Calculated properties

At the r2SCAN+rVV10 level, one HF molecule in reduced-density amorphous SiO2 (single-cell bottleneck in a ring containing 13 silicon and 13 oxygen atoms, center-to-nearest-atom distance 2.92 Å in the pristine glass, closest approach 2.60 Å between H and O) (remark: the glass is a bond-switching model; a lower path may be missing) shows a length of the hop over the barrier of 2.2 Å, a largest net move of an atom of the glass in the hop over the barrier of 0.1 Å, a barrier of that single hop from its shallower side (at coarser settings) of 0.08 eV and a barrier of that single hop from its deeper side (at coarser settings) of 0.16 eV. According to r2SCAN+rVV10, one Xe atom in organosilicate glass (SiCOH) with one methyl group to three Si (modelled as Si30C10O55H30) (at one cell's bottleneck, centred 0.87 Å from the nearest atom of the undisturbed glass, closest contact Xe to H 2.77 Å) (remark: the glass is a bond-switching model) has a length of the hop over the barrier of 6.3 Å, a largest net move of an atom of the glass in the hop over the barrier of 2.0 Å, a barrier of that single hop from its shallower side (at coarser settings) of 0.57 eV and a barrier of that single hop from its deeper side (at coarser settings) of 1.10 eV. According to r2SCAN+rVV10, one HCl molecule in amorphous SiO2 (OH/Si = 1/6, modeled as Si36O75H6) (at the migration bottleneck of one glass model, centred 2.42 Å from the nearest atom before gas insertion, tightest contact 2.29 Å from guest H to host O) (remark: the glass is a bond-switching model; a lower path may be missing) has a length of the hop over the barrier of 2.5 Å, a largest net move of an atom of the glass in the hop over the barrier of 0.9 Å, a barrier of that single hop from its shallower side (at coarser settings) of 0.10 eV and a barrier of that single hop from its deeper side (at coarser settings) of 0.36 eV. According to r2SCAN+rVV10, one H2 molecule in hydrogenated amorphous silicon carbon nitride (SiCN:H) with 39 at.% H (model composition Si36N22C28H54) (at the bottleneck in one periodic cell, closest contact 2.22 Å between H of the gas and H of the glass, opening centred 2.03 Å from the nearest atom of the undisturbed structure) (remark: the glass is a bond-switching model) has a length of the hop over the barrier of 5.8 Å, a largest net move of an atom of the glass in the hop over the barrier of 0.1 Å, a barrier of that single hop from its shallower side (at coarser settings) of 0.13 eV and a barrier of that single hop from its deeper side (at coarser settings) of 0.15 eV. According to r2SCAN+rVV10, one CO2 molecule in hydrogenated amorphous silicon-carbon alloy (a-SiC:H) with 42 at.% H (model composition Si40C44H60) (at the migration bottleneck of one glass model, centred 1.48 Å from the nearest atom before gas insertion, tightest contact 2.00 Å from guest C to host H) (remark: the glass is a bond-switching model; for the intact gas, which may also react with the glass) has a length of the hop over the barrier of 7.7 Å, a largest net move of an atom of the glass in the hop over the barrier of 0.8 Å, a barrier of that single hop from its shallower side (at coarser settings) of 0.80 eV and a barrier of that single hop from its deeper side (at coarser settings) of 1.21 eV. According to r2SCAN+rVV10, one H2O molecule in Si36F8O68 model of FSG (SiOF) containing 7 atom % F (single-cell bottleneck in a ring containing 8 silicon and 8 oxygen atoms, center-to-nearest-atom distance 2.32 Å in the pristine glass, closest approach 1.85 Å between H and O) (remark: the glass is a bond-switching model) has a length of the hop over the barrier of 3.3 Å, a largest net move of an atom of the glass in the hop over the barrier of 0.2 Å, a barrier of that single hop from its shallower side (at coarser settings) of 0.13 eV and a barrier of that single hop from its deeper side (at coarser settings) of 0.26 eV. According to r2SCAN+rVV10, one HCl molecule in P-doped amorphous SiO2 (PSG) with eight Si atoms for every P atom (simulation cell Si32P4O74) (single-cell bottleneck in a ring containing 8 silicon and 8 oxygen atoms, center-to-nearest-atom distance 2.17 Å in the pristine glass, closest approach 2.29 Å between H and O) (remark: the glass is a bond-switching model; for the intact gas, which may also react with the glass) has a length of the hop over the barrier of 5.2 Å, a largest net move of an atom of the glass in the hop over the barrier of 0.6 Å, a barrier of that single hop from its shallower side (at coarser settings) of 1.19 eV and a barrier of that single hop from its deeper side (at coarser settings) of 1.48 eV. According to r2SCAN+rVV10, one HF molecule in organosilicate glass (SiCOH) with CH2 as a quarter of its bridges (modelled as Si32C16O48H32) (at one cell's bottleneck, in a ring of 7 Si and 7 O atoms, centred 2.42 Å from the nearest atom of the undisturbed glass, closest contact H to O 1.59 Å) (remark: the glass is a bond-switching model) has a length of the hop over the barrier of 3.6 Å, a largest net move of an atom of the glass in the hop over the barrier of 0.2 Å, a barrier of that single hop from its shallower side (at coarser settings) of 0.15 eV and a barrier of that single hop from its deeper side (at coarser settings) of 0.19 eV. At the r2SCAN+rVV10 level, one N2 molecule in organosilicate glass (SiCOH) in porous form (methyl:Si = 2:3, cell formula Si27C18O45H54) (at the migration bottleneck of one glass model, centred 2.87 Å from the nearest atom before gas insertion, tightest contact 2.90 Å from guest N to host H) (remark: the glass is a bond-switching model; a lower path may be missing; the top is approximate, as no saddle converged) shows a length of the hop over the barrier of 3.8 Å, a largest net move of an atom of the glass in the hop over the barrier of 0.4 Å, a barrier of that single hop from its shallower side (at coarser settings) of 0.02 eV and a barrier of that single hop from its deeper side (at coarser settings) of 0.03 eV. At the r2SCAN+rVV10 level, one H2O molecule in amorphous carbon-doped silicon oxide (SiCOH) with a methyl/Si molar ratio of unity (represented by Si22C22O33H66) (at the migration bottleneck of one glass model, centred 1.41 Å from the nearest atom before gas insertion, tightest contact 2.10 Å from guest H to host O) (remark: the glass is a bond-switching model) shows a length of the hop over the barrier of 4.3 Å, a largest net move of an atom of the glass in the hop over the barrier of 1.8 Å, a barrier of that single hop from its shallower side (at coarser settings) of 0.03 eV and a barrier of that single hop from its deeper side (at coarser settings) of 0.42 eV. At the r2SCAN+rVV10 level, one Kr atom in amorphous phase of ZrO2 (single-cell bottleneck in a ring containing 5 zirconium and 5 oxygen atoms, center-to-nearest-atom distance 1.12 Å in the pristine glass, closest approach 2.48 Å between Kr and O) (remark: a learned potential made the glass; bonds of the glass change; one of the path's saddles is unconfirmed, so the barrier may be too low; a lower path may be missing) shows a length of the hop over the barrier of 5.4 Å, a largest net move of an atom of the glass in the hop over the barrier of 1.0 Å, a barrier of that single hop from its shallower side (at coarser settings) of 2.47 eV and a barrier of that single hop from its deeper side (at coarser settings) of 4.36 eV. According to r2SCAN+rVV10, one H2 molecule in amorphous phase of Ta2O5 (single-cell bottleneck in a ring containing 5 tantalum and 5 oxygen atoms, center-to-nearest-atom distance 1.83 Å in the pristine glass, closest approach 2.14 Å between H and O) (remark: a learned potential made the glass) has a length of the hop over the barrier of 3.1 Å, a largest net move of an atom of the glass in the hop over the barrier of 0.3 Å, a barrier of that single hop from its shallower side (at coarser settings) of 0.05 eV and a barrier of that single hop from its deeper side (at coarser settings) of 0.32 eV. At the r2SCAN+rVV10 level, one N2 molecule in amorphous silicon oxycarbide with 9% C and no H (modelled as Si42C10O64) (at one cell's bottleneck, in a ring of 9 Si and 9 O atoms, centred 2.44 Å from the nearest atom of the undisturbed glass, closest contact N to O 2.56 Å) (remark: the glass is a bond-switching model; for the intact gas, which may also react with the glass) shows a length of the hop over the barrier of 5.5 Å, a largest net move of an atom of the glass in the hop over the barrier of 0.1 Å, a barrier of that single hop from its shallower side (at coarser settings) of 0.46 eV and a barrier of that single hop from its deeper side (at coarser settings) of 0.60 eV. At the r2SCAN+rVV10 level, one HF molecule in hydrogenated amorphous carbon (a-C:H, 36 at.% H, C96H54 cell) (within the 24-membered carbon ring at a single cell's bottleneck, centred 1.69 Å from the nearest atom of the undeformed glass, tightest contact 1.76 Å between H and C) (remark: the glass is a bond-switching model) shows a length of the hop over the barrier of 4.5 Å, a largest net move of an atom of the glass in the hop over the barrier of 0.2 Å, a barrier of that single hop from its shallower side (at coarser settings) of 0.62 eV and a barrier of that single hop from its deeper side (at coarser settings) of 0.72 eV. According to r2SCAN+rVV10, one H2O molecule in amorphous SiOCN (hydrogen content 11 at.%, cell composition Si40O40N18C10H14) (at the migration bottleneck of one glass model, centred 3.09 Å from the nearest atom before gas insertion, tightest contact 2.18 Å from guest H to host O) (remark: the glass is a bond-switching model; for the intact gas, which may also react with the glass; the top is approximate, as no saddle converged) has a length of the hop over the barrier of 1.6 Å, a largest net move of an atom of the glass in the hop over the barrier of 0.2 Å, a barrier of that single hop from its shallower side (at coarser settings) of 0.00 eV and a barrier of that single hop from its deeper side (at coarser settings) of 0.10 eV.